Relaxed structures from a DFT study of interstitial H near the interface of monoclinic ZrO2(001) on amorphous SiO2

They can include metastable forms and reference structures, such as a clean host or a free molecule. Learned potentials proposed many of the starting structures, and made any amorphous part.

A periodic cell (HO178Si39Zr50, charge -1), relaxed in r2SCAN:
268
Lattice="11.5549 0 0 0.1303 11.6515 0 0 0 26.6745" pbc="T T T"
O 10.602 1.859 0.103
O 0.551 4.129 0.05
O 2.894 8.716 0.083
O 8.018 8.918 0.101
O 3.483 11.425 0.056
O 1.174 6.809 0.19
O 6.229 4.205 0.304
O 2.792 2.306 0.487
O 9.746 5.361 0.532
O 0.593 9.396 0.492
O 7.505 0.28 0.614
Zr 5.733 11.499 0.694
O 5.471 7.08 0.775
Zr 3.542 6.832 0.999
Zr 10.082 9.091 0.991
Zr 0.802 2.262 1.249
Zr 7.84 4.529 1.246
Zr 9.194 0.798 1.407
Zr 4.786 3.224 1.399
Zr 0.144 5.641 1.597
Zr 2.438 10.193 1.55
Zr 6.873 8.043 1.676
O 1.213 0.332 1.778
O 8.396 2.72 1.817
O 3.666 4.926 1.756
O 5.933 9.816 1.893
O 10.743 7.431 2.017
O 5.515 1.466 2.366
O 10.205 10.787 2.406
O 7.808 6.219 2.474
O 0.919 3.823 2.56
O 3.324 8.454 2.572
O 8.695 8.736 2.73
O 10.91 1.763 2.761
O 6.356 4.045 2.841
O 1.754 6.337 2.791
O 3.916 11.067 2.767
O 3.559 2.877 3.235
O 10.413 5.172 3.241
O 8.191 0.569 3.288
O 1.258 9.83 3.265
O 5.934 7.65 3.507
Zr 0.225 0.019 3.691
Zr 7.211 2.325 3.733
Zr 2.653 4.663 3.733
Zr 9.579 7.045 3.749
Zr 4.892 9.443 3.775
Zr 4.01 1.076 4.048
Zr 1.801 8.017 4.144
Zr 8.745 10.399 4.116
Zr 10.947 3.397 4.191
Zr 6.383 5.743 4.201
O 1.962 0.791 4.429
O 8.937 3.054 4.544
O 4.374 5.423 4.495
O 6.724 10.114 4.485
O 11.334 7.618 4.582
O 5.906 1.347 5.057
O 1.319 3.682 5.127
O 8.291 5.992 5.147
O 10.632 10.662 5.063
O 3.675 8.339 5.171
O 11.258 1.494 5.375
O 6.676 3.824 5.425
O 2.095 6.136 5.411
O 9.045 8.468 5.402
O 4.431 10.833 5.368
O 3.621 2.092 5.926
O 1.374 9.08 5.921
O 8.35 11.433 5.941
O 10.578 4.436 5.99
O 6.007 6.668 6.078
Zr 1.609 1.767 6.348
Zr 6.341 11.063 6.348
Zr 8.55 4.098 6.418
Zr 3.959 6.402 6.425
Zr 10.948 8.694 6.391
Zr 9.985 0.434 6.75
Zr 5.354 2.794 6.769
Zr 0.794 5.114 6.83
Zr 7.758 7.418 6.838
Zr 3.134 9.753 6.773
O 6.798 9.222 7.139
O 2.183 11.57 7.082
O 9.073 2.276 7.198
O 4.427 4.585 7.184
O 11.412 6.918 7.254
O 6.256 1.07 7.702
O 10.96 10.378 7.676
O 1.645 3.388 7.757
O 8.634 5.714 7.827
O 4.031 8.042 7.785
O 0.105 1.293 8.007
O 2.463 5.97 8.034
O 4.831 10.614 7.978
O 7.085 3.651 8.053
O 9.438 8.267 8.081
O 2 9.412 8.51
O 8.87 0.084 8.555
O 4.304 2.455 8.597
O 11.23 4.761 8.675
O 6.722 7.119 8.731
Zr 1.104 11.215 8.945
Zr 7.967 1.901 8.975
Zr 5.708 8.899 9.016
Zr 3.355 4.258 9.094
Zr 10.313 6.583 9.136
Zr 4.745 0.614 9.352
Zr 0.158 2.934 9.437
Zr 9.446 9.927 9.397
Zr 7.156 5.275 9.533
Zr 2.537 7.641 9.461
O 2.739 0.239 9.735
O 7.461 9.601 9.797
O 5.147 4.993 9.861
O 0.494 7.254 9.924
O 9.717 2.416 9.965
O 6.65 0.851 10.319
O 11.325 10.209 10.254
O 2.021 3.158 10.356
O 4.436 7.902 10.426
O 9.075 5.424 10.502
O 0.471 0.976 10.625
O 7.397 3.318 10.606
O 2.719 5.862 10.587
O 5.211 10.354 10.59
O 9.741 7.97 10.823
O 4.363 1.641 11.159
O 2.1 8.937 11.158
O 9.031 11.047 11.205
O 11.366 3.87 11.358
Zr 2.332 1.197 11.622
O 6.798 6.09 11.58
Zr 9.326 3.647 11.663
Zr 4.64 5.818 11.694
Zr 7.114 10.532 11.688
Zr 0.115 8.327 11.757
Zr 6.193 2.22 11.881
Zr 3.876 9.506 11.943
Zr 10.826 11.628 11.904
Zr 1.745 4.657 11.966
Zr 8.434 7.052 12.409
O 7.561 8.794 12.444
O 3.068 11.216 12.431
O 5.106 3.81 12.737
O 1.427 6.943 12.667
O 11.074 9.911 12.778
O 7.256 0.667 12.983
O 9.723 1.61 12.958
O 2.561 2.851 12.969
O 7.713 3.075 13.133
O 3.968 7.8 13.115
O 0.701 0.623 13.243
O 9.485 4.9 13.238
O 5.513 10.547 13.184
O 10.581 7.092 13.285
O 3.237 5.451 13.387
O 4.766 1.509 13.746
Si 8.306 1.695 13.743
Si 4.02 3.012 13.654
Si 2.692 6.96 13.668
O 0.523 4.8 13.854
Si 10.635 5.657 14.057
Si 5.176 11.62 14.338
O 1.577 9.863 14.357
O 8.201 6.958 14.463
Si 0.836 11.341 14.544
H 0.783 4.3 14.635
O 10.882 11.101 15.147
O 3.835 3.48 15.158
O 2.243 7.435 15.17
O 3.959 11.006 15.18
O 8.196 1.668 15.375
O 6.146 0.182 15.5
Si 1.578 8.841 15.63
O 10.558 5.406 15.666
O 9.027 9.198 15.652
O 1.543 0.362 15.788
Si 8.328 7.727 15.851
O 11.582 8.715 16.068
Si 10.421 9.864 16.095
Si 6.881 1.35 16.317
Si 2.918 11.146 16.383
O 5.963 2.694 16.527
O 6.87 7.897 16.515
Si 4.576 3.554 16.574
O 2.421 9.637 16.784
O 4.753 5.133 16.874
O 9.162 6.975 17.065
Si 10.374 5.926 17.191
O 3.429 0.275 17.638
O 3.493 2.949 17.607
O 10.296 10.453 17.584
O 0.202 6.617 17.667
O 4.648 7.718 17.72
O 7.21 0.754 17.791
Si 6.152 8.349 17.869
Si 4.246 6.166 18.019
O 6.365 9.941 17.986
O 10.128 4.757 18.33
O 2.665 6.051 18.272
Si 3.072 1.641 18.438
O 1.492 1.636 18.759
Si 7.07 11.149 18.805
Si 1.235 6.444 18.892
Si 10.126 10.703 19.155
O 5.047 5.685 19.338
O 6.719 7.726 19.272
O 8.523 10.779 19.457
O 10.775 0.41 19.56
O 1.347 7.819 19.712
O 3.98 1.697 19.756
Si 10.822 4.433 19.794
Si 0.379 1.472 19.928
O 0.655 5.275 19.854
O 11.169 2.883 20.049
O 10.845 9.499 19.978
O 5.99 11.463 19.97
Si 6.21 6.46 20.139
O 7.458 5.482 20.393
O 1.828 10.245 20.516
Si 0.735 9.035 20.559
Si 4.842 0.784 20.761
O 9.867 4.858 21.033
O 1.186 1.015 21.282
O 5.846 1.756 21.56
Si 8.388 5.027 21.636
O 5.535 6.862 21.567
O 3.825 11.648 21.637
Si 2.215 11.347 21.66
O 5.275 4.249 22.065
O 0.553 8.594 22.11
O 7.789 3.607 22.21
Si 6.277 3.031 22.436
Si 5.091 5.75 22.662
O 8.354 6.21 22.766
O 1.737 10.706 23.091
O 3.593 5.88 23.188
Si 0.758 9.434 23.479
O 6.063 5.894 23.948
O 6.083 2.502 23.958
O 10.881 9.924 24.016
Si 7.466 6.657 24.071
O 7.209 8.23 24.307
O 10.209 0.717 24.395
O 1.72 4.723 24.409
O 11.348 3.005 24.473
O 8.375 10.489 24.542
O 3.553 1.462 24.633
Si 3.233 5.213 24.635
O 1.347 8.484 24.641
O 10.796 5.528 24.809
Si 9.897 10.871 24.864
Si 4.827 2.46 24.961
O 4.167 3.927 24.985
Si 0.341 4.391 25.12
Si 11.196 1.624 25.26
Si 7.364 9.491 25.345
O 8.23 6.077 25.381
O 1.139 1.05 25.68
O 3.46 6.252 25.792
Si 9.784 6.264 25.835
O 6.028 10.278 25.76
Si 2.767 1.1 26.014
O 10.224 7.78 26.047
Si 1.392 8.296 26.246
O 5.262 1.864 26.416
O 10.054 10.863 26.478

A periodic cell (HO178Si39Zr50, net moment 1 μB), relaxed in r2SCAN:
268
Lattice="11.5549 0 0 0.1303 11.6515 0 0 0 26.6745" pbc="T T T"
O 0.523 4.141 0.042
O 3.454 11.425 0.05
O 10.571 1.881 0.084
O 2.893 8.72 0.075
O 8.01 8.96 0.105
O 1.175 6.813 0.207
O 6.174 4.198 0.277
O 2.764 2.307 0.472
O 0.592 9.405 0.472
O 7.498 0.321 0.593
O 9.752 5.372 0.582
Zr 5.727 11.531 0.64
O 5.487 7.075 0.785
Zr 3.551 6.846 0.979
Zr 10.076 9.122 0.971
Zr 0.775 2.292 1.226
Zr 7.787 4.581 1.205
Zr 9.178 0.842 1.385
Zr 4.742 3.235 1.358
Zr 2.423 10.211 1.532
Zr 0.138 5.662 1.594
O 3.633 4.945 1.748
Zr 6.869 8.089 1.665
O 1.188 0.355 1.767
O 8.375 2.781 1.801
O 5.9 9.849 1.867
O 10.75 7.471 2.024
O 5.499 1.506 2.343
O 10.191 10.835 2.393
O 7.803 6.259 2.469
O 0.911 3.852 2.551
O 3.315 8.487 2.57
O 8.689 8.783 2.709
O 10.895 1.807 2.753
O 6.337 4.103 2.819
O 1.74 6.37 2.811
O 3.886 11.104 2.765
O 3.548 2.915 3.226
O 8.182 0.628 3.271
O 10.417 5.219 3.261
O 1.239 9.861 3.257
O 5.943 7.71 3.51
Zr 0.224 0.062 3.669
Zr 7.212 2.388 3.697
Zr 2.652 4.7 3.72
Zr 9.577 7.091 3.724
Zr 4.883 9.492 3.75
Zr 4.007 1.116 4.017
Zr 1.791 8.057 4.129
Zr 8.745 10.453 4.084
Zr 10.942 3.444 4.175
Zr 6.376 5.794 4.176
O 1.953 0.852 4.414
O 4.365 5.496 4.475
O 6.72 10.189 4.456
O 8.931 3.101 4.559
O 11.328 7.652 4.598
O 5.904 1.409 5.034
O 1.306 3.736 5.119
O 10.628 10.709 5.05
O 8.285 6.052 5.153
O 3.671 8.387 5.166
O 11.255 1.549 5.371
O 6.673 3.893 5.407
O 2.091 6.192 5.431
O 9.028 8.532 5.354
O 4.424 10.882 5.351
O 3.624 2.144 5.915
O 1.375 9.135 5.915
O 8.357 11.503 5.93
O 10.578 4.525 5.984
O 6 6.723 6.072
Zr 1.613 1.831 6.316
Zr 10.934 8.781 6.348
Zr 6.346 11.134 6.304
Zr 8.548 4.183 6.402
Zr 3.961 6.492 6.4
Zr 9.979 0.511 6.736
Zr 5.365 2.857 6.724
Zr 3.129 9.807 6.749
Zr 0.775 5.192 6.808
Zr 7.757 7.495 6.802
O 2.157 11.612 7.044
O 4.406 4.653 7.145
O 6.784 9.288 7.112
O 9.131 2.39 7.23
O 11.45 7.023 7.298
O 6.278 1.153 7.672
O 1.652 3.482 7.733
O 10.968 10.462 7.656
O 4.031 8.116 7.79
O 8.654 5.804 7.857
O 4.841 10.693 7.944
O 0.125 1.386 8.009
O 7.1 3.748 8.037
O 9.425 8.368 7.975
O 2.477 6.048 8.065
O 2.006 9.46 8.525
O 8.894 0.206 8.557
O 4.321 2.546 8.56
O 11.209 4.831 8.679
O 6.725 7.21 8.719
Zr 1.123 11.293 8.914
Zr 8.021 2.017 8.973
Zr 3.373 4.353 9.005
Zr 5.708 8.985 8.988
Zr 10.32 6.712 9.1
Zr 4.797 0.693 9.268
Zr 0.175 3.03 9.407
Zr 9.446 9.99 9.353
Zr 7.179 5.391 9.531
Zr 2.517 7.699 9.491
O 2.766 0.372 9.638
O 7.43 9.751 9.768
O 5.164 5.038 9.871
O 0.543 7.218 10.02
O 9.759 2.444 10.095
O 11.31 10.393 10.227
O 6.674 0.969 10.286
O 2.042 3.342 10.318
O 4.452 7.931 10.427
O 0.539 1.152 10.621
O 7.453 3.46 10.589
O 9.081 5.595 10.615
O 9.782 8.209 10.552
O 5.154 10.434 10.572
O 2.887 5.764 10.664
O 4.4 1.725 11.066
O 2.119 8.987 11.129
O 9.042 11.104 11.224
O 11.372 4.013 11.354
Zr 2.446 1.367 11.49
O 6.75 6.303 11.523
Zr 9.33 3.828 11.731
Zr 4.757 6.101 11.665
Zr 11.621 8.478 11.717
Zr 7.077 10.674 11.67
Zr 10.627 0.293 11.758
Zr 6.2 2.367 11.816
Zr 3.809 9.663 11.962
Zr 1.546 4.779 12.093
O 2.83 11.328 12.36
O 5.062 4.021 12.492
Zr 8.509 7.284 12.539
O 7.542 8.988 12.489
O 1.395 6.934 12.662
O 11.479 10.365 12.725
O 2.614 3.004 12.845
O 7.218 0.803 12.93
O 9.635 1.744 12.923
O 10.378 7.67 12.996
O 3.938 7.875 13.04
O 7.637 3.229 13.134
O 5.369 10.775 13.14
O 3.358 5.514 13.285
O 0.46 0.803 13.478
O 9.828 4.602 13.519
O 4.852 1.805 13.611
Si 4.04 3.31 13.566
Si 2.699 6.966 13.643
Si 8.227 1.836 13.734
O 0.853 4.667 13.965
H 0.293 1.583 14.053
O 1.558 9.54 14.227
Si 4.948 0.258 14.26
Si 0.534 10.901 14.289
O 8.071 6.859 14.432
Si 11.022 4.062 14.499
O 10.646 10.569 15.02
O 3.688 11.63 14.98
O 3.945 3.68 15.095
O 2.392 7.299 15.196
O 8.127 1.745 15.348
O 6.032 0.291 15.447
Si 1.771 8.73 15.642
O 1.257 11.571 15.692
Si 8.389 7.252 15.96
O 9.256 8.612 16.045
O 10.802 4.277 16.086
Si 2.739 11.22 16.211
Si 6.825 1.4 16.306
Si 10.527 9.55 16.268
O 0.335 8.648 16.367
O 2.818 9.614 16.508
O 5.927 2.736 16.57
Si 4.552 3.617 16.579
O 7.004 7.531 16.738
O 9.155 6.117 16.834
O 4.753 5.158 16.984
Si 10.425 5.256 17.308
O 3.084 0.333 17.539
O 3.407 2.962 17.504
O 10.361 10.396 17.622
O 7.206 0.723 17.717
O 0.144 6.195 17.672
O 4.7 7.719 17.808
Si 6.241 8.259 17.942
O 6.526 9.848 17.88
Si 4.255 6.184 18.134
Si 2.955 1.698 18.389
O 2.673 6.064 18.395
O 10.113 4.397 18.661
Si 7.108 11.108 18.728
O 1.425 1.853 18.863
Si 1.166 6.29 18.922
Si 10.15 10.73 19.174
O 5.084 5.71 19.443
O 6.743 7.771 19.42
O 8.546 10.828 19.435
O 10.798 0.448 19.533
O 3.971 1.628 19.63
O 1.094 7.739 19.612
O 5.982 11.409 19.849
O 0.69 5.168 20
Si 0.395 1.452 20.052
Si 10.87 4.304 20.106
O 10.81 9.565 20.088
Si 6.254 6.475 20.248
O 11.212 2.794 20.528
O 7.517 5.509 20.495
O 1.88 10.067 20.497
Si 4.844 0.735 20.645
Si 0.682 8.957 20.558
O 1.25 0.837 21.294
O 9.915 4.862 21.288
O 5.821 1.741 21.452
O 3.883 11.549 21.543
Si 2.294 11.182 21.62
O 5.581 6.859 21.681
Si 8.39 4.999 21.759
O 5.256 4.234 22.07
O 0.536 8.5 22.111
O 7.757 3.557 22.237
Si 6.237 2.982 22.386
Si 5.079 5.716 22.71
O 8.313 6.143 22.926
O 1.846 10.557 23.069
O 3.565 5.864 23.187
Si 0.788 9.358 23.46
O 6 2.426 23.895
O 5.998 5.823 24.046
O 10.947 9.937 24.014
Si 7.388 6.604 24.184
O 10.184 0.716 24.373
O 1.658 4.782 24.409
O 7.146 8.185 24.372
O 11.332 3.008 24.459
O 8.405 10.426 24.5
O 3.491 1.43 24.611
Si 3.19 5.206 24.627
O 1.336 8.402 24.64
O 10.709 5.511 24.825
Si 9.916 10.855 24.833
Si 4.764 2.43 24.914
O 4.093 3.892 24.966
Si 0.291 4.402 25.111
Si 11.165 1.627 25.239
Si 7.362 9.49 25.33
O 8.149 6.064 25.532
O 1.097 1.046 25.685
O 6.041 10.316 25.727
O 3.46 6.229 25.797
Si 9.741 6.262 25.876
Si 2.724 1.091 26.002
O 10.188 7.779 26.059
Si 1.392 8.29 26.242
O 5.218 1.856 26.378
O 10.049 10.873 26.454

A periodic cell (HO178Si39Zr50, charge +1), relaxed in r2SCAN:
268
Lattice="11.5549 0 0 0.1303 11.6515 0 0 0 26.6745" pbc="T T T"
O 0.559 4.114 0.043
O 10.603 1.848 0.095
O 2.913 8.703 0.085
O 8.033 8.916 0.101
O 3.487 11.41 0.062
O 1.196 6.799 0.204
O 6.217 4.185 0.3
O 2.807 2.289 0.495
O 9.761 5.343 0.544
O 0.611 9.382 0.49
O 7.515 0.275 0.607
Zr 5.746 11.485 0.655
O 5.499 7.062 0.766
Zr 3.568 6.819 0.975
Zr 10.099 9.078 0.974
Zr 0.81 2.249 1.228
Zr 7.838 4.523 1.221
Zr 9.205 0.787 1.388
Zr 4.778 3.207 1.38
Zr 2.445 10.178 1.54
Zr 0.156 5.626 1.581
Zr 6.889 8.043 1.657
O 1.217 0.315 1.786
O 8.394 2.714 1.818
O 3.67 4.92 1.772
O 5.936 9.809 1.897
O 10.763 7.422 2.03
O 5.521 1.464 2.372
O 10.215 10.783 2.412
O 7.818 6.212 2.462
O 0.928 3.81 2.554
O 3.328 8.44 2.58
O 8.706 8.728 2.73
O 10.918 1.754 2.757
O 6.361 4.044 2.835
O 1.745 6.321 2.823
O 3.912 11.052 2.782
O 3.555 2.86 3.236
O 10.418 5.156 3.242
O 8.192 0.555 3.282
O 1.26 9.81 3.273
O 5.939 7.637 3.501
Zr 0.23 0.001 3.673
Zr 7.213 2.313 3.701
Zr 2.663 4.647 3.722
Zr 9.591 7.028 3.725
Zr 4.897 9.426 3.759
Zr 4.018 1.061 4.027
Zr 1.803 8.004 4.132
Zr 8.755 10.391 4.095
Zr 10.955 3.384 4.16
Zr 6.385 5.735 4.168
O 1.967 0.775 4.441
O 8.945 3.035 4.549
O 4.379 5.412 4.511
O 6.735 10.092 4.496
O 11.341 7.594 4.606
O 5.909 1.328 5.059
O 1.316 3.661 5.129
O 8.286 5.977 5.133
O 10.636 10.637 5.07
O 3.681 8.313 5.183
O 11.259 1.475 5.377
O 6.676 3.807 5.417
O 2.103 6.116 5.449
O 9.05 8.451 5.405
O 4.436 10.805 5.377
O 3.626 2.085 5.928
O 1.386 9.067 5.938
O 8.359 11.434 5.94
O 10.585 4.445 5.978
O 6.013 6.666 6.077
Zr 1.617 1.748 6.32
Zr 6.353 11.053 6.325
Zr 8.56 4.09 6.378
Zr 3.974 6.404 6.412
Zr 10.958 8.69 6.373
Zr 9.991 0.421 6.73
Zr 5.365 2.772 6.734
Zr 0.786 5.098 6.805
Zr 7.768 7.412 6.798
Zr 3.148 9.727 6.764
O 2.185 11.54 7.09
O 9.098 2.278 7.222
O 4.433 4.579 7.199
O 6.816 9.218 7.166
O 11.439 6.917 7.293
O 6.267 1.071 7.705
O 10.97 10.374 7.684
O 1.661 3.392 7.758
O 8.636 5.721 7.8
O 4.045 8.03 7.811
O 0.12 1.292 8.011
O 7.092 3.654 8.034
O 4.846 10.605 7.98
O 2.483 5.96 8.093
O 9.449 8.261 8.083
O 2.021 9.364 8.549
O 8.87 0.072 8.558
O 4.306 2.449 8.585
O 11.203 4.722 8.665
O 6.704 7.1 8.728
Zr 1.126 11.203 8.921
Zr 7.988 1.893 8.958
Zr 3.351 4.243 9.029
Zr 5.722 8.892 9.001
Zr 10.329 6.578 9.106
Zr 4.761 0.606 9.318
Zr 0.154 2.913 9.42
Zr 7.13 5.261 9.441
Zr 9.448 9.916 9.38
Zr 2.533 7.612 9.49
O 2.756 0.241 9.719
O 7.472 9.592 9.825
O 5.144 4.939 9.931
O 9.711 2.395 10.027
O 0.553 7.122 9.986
O 11.345 10.184 10.249
O 6.654 0.843 10.33
O 2.014 3.201 10.362
O 9.005 5.439 10.435
O 4.453 7.809 10.457
O 0.495 0.966 10.623
O 7.372 3.34 10.579
O 5.195 10.315 10.59
O 2.872 5.632 10.708
O 9.784 7.949 10.812
O 4.368 1.647 11.125
O 2.118 8.908 11.174
O 9.054 11.085 11.211
O 11.324 3.926 11.322
Zr 2.361 1.229 11.575
Zr 9.263 3.779 11.588
O 6.767 6.196 11.624
Zr 4.76 5.977 11.716
Zr 7.123 10.554 11.693
Zr 6.188 2.223 11.848
Zr 0.13 8.251 11.778
Zr 10.881 11.505 11.857
Zr 3.86 9.552 11.965
Zr 1.573 4.632 12.101
O 2.995 11.238 12.422
Zr 8.476 7.118 12.505
O 7.621 8.871 12.502
O 5.062 3.877 12.592
O 1.492 6.899 12.649
O 11.105 9.85 12.782
O 2.582 2.913 12.915
O 7.322 0.695 12.994
O 7.744 3.085 13.09
O 4.013 7.797 13.091
O 9.782 1.595 13.23
O 9.445 4.97 13.187
O 5.5 10.653 13.154
O 0.606 0.662 13.297
O 10.589 7.101 13.291
O 3.332 5.45 13.371
Si 4.034 3.119 13.627
O 4.819 1.613 13.684
O 0.476 4.792 13.732
Si 2.743 6.938 13.68
H 10.583 1.698 13.779
Si 8.226 1.749 13.851
Si 10.685 5.611 14.037
Si 5.046 0.068 14.327
O 1.586 9.884 14.354
O 8.168 6.996 14.484
Si 0.822 11.34 14.585
O 3.879 3.522 15.139
O 2.289 7.463 15.148
O 3.92 11.15 15.119
O 10.861 11.085 15.156
O 6.137 0.263 15.493
O 8.139 1.776 15.456
O 10.493 5.388 15.63
Si 1.626 8.864 15.638
O 9.064 9.172 15.674
O 1.506 0.366 15.828
Si 8.335 7.724 15.905
O 11.643 8.748 16.111
Si 10.44 9.854 16.146
Si 6.821 1.405 16.4
Si 2.934 11.199 16.386
O 6.876 7.907 16.547
O 5.913 2.738 16.596
Si 4.529 3.605 16.604
O 2.513 9.662 16.75
O 4.718 5.18 16.877
O 9.169 6.95 17.085
Si 10.379 5.882 17.169
O 3.462 0.328 17.62
O 3.423 2.989 17.597
O 0.219 6.57 17.61
O 10.292 10.456 17.618
O 4.645 7.753 17.738
O 7.168 0.778 17.837
Si 6.149 8.372 17.898
Si 4.24 6.205 18.047
O 6.362 9.965 17.978
O 10.13 4.73 18.32
O 2.667 6.085 18.302
Si 3.061 1.672 18.451
O 1.491 1.6 18.782
Si 7.045 11.155 18.842
Si 1.214 6.454 18.876
Si 10.105 10.72 19.192
O 5.065 5.707 19.342
O 6.719 7.76 19.299
O 8.501 10.796 19.477
O 10.75 0.43 19.575
O 3.997 1.731 19.747
O 1.285 7.853 19.659
Si 10.823 4.435 19.793
O 0.641 5.299 19.851
Si 0.368 1.473 19.951
O 10.808 9.522 20.029
O 5.952 11.446 19.992
O 11.186 2.894 20.058
Si 6.222 6.48 20.156
O 7.468 5.502 20.405
O 1.805 10.251 20.523
Si 0.711 9.041 20.564
Si 4.822 0.796 20.77
O 9.871 4.86 21.031
O 1.157 1.015 21.312
O 3.666 0.021 21.637
O 5.842 1.749 21.57
Si 8.396 5.021 21.638
O 5.544 6.868 21.586
Si 2.194 11.348 21.671
O 5.285 4.247 22.064
O 0.562 8.571 22.111
O 7.797 3.596 22.2
Si 6.286 3.027 22.43
Si 5.099 5.745 22.665
O 8.365 6.181 22.794
O 1.732 10.694 23.104
O 3.598 5.865 23.188
Si 0.767 9.41 23.478
O 6.093 2.503 23.96
O 6.058 5.878 23.965
O 10.891 9.885 24.039
Si 7.467 6.628 24.084
O 7.227 8.206 24.316
O 10.229 0.692 24.387
O 1.72 4.721 24.406
O 11.354 2.991 24.465
O 8.384 10.481 24.544
O 3.562 1.44 24.631
Si 3.237 5.193 24.625
O 1.364 8.457 24.641
O 10.792 5.51 24.812
Si 4.834 2.444 24.949
Si 9.911 10.852 24.859
O 4.156 3.903 25.003
Si 0.343 4.377 25.108
Si 11.203 1.612 25.249
Si 7.38 9.472 25.332
O 8.221 6.056 25.414
O 1.146 1.055 25.703
O 3.471 6.229 25.791
Si 9.783 6.241 25.839
O 6.039 10.255 25.756
Si 2.779 1.087 26.011
O 10.232 7.755 26.065
Si 1.411 8.28 26.24
O 5.266 1.84 26.411
O 10.062 10.854 26.482
